Computed values

Crystal	Space group	System	Theory	Remark	Result
titanium mononitride (TiN)	Fm-3m, No. 225	(9 -1 1) free surface, miscut from (100), not reconstructed, second most favorable edge in PBEsol at the middle of the chemical potential range, most undercoordinated atom Ti with 3 neighbors, 0.5 N atoms per period short of the bulk-plus-terrace count	PBEsol	not checked against measurements	E_surf (chemical potentials midway between the pure elements' limits) 2.03 J/m^2
atomic O adsorbed on Si-terminated PtSi(011) (axes b < a < c)	-	-	RPBE//rev-vdW-DF2	the same calculation in rev-vdW-DF2 missed its lab check; the surface itself rearranges	E_form using H2O gas and H2 gas as references -0.14 eV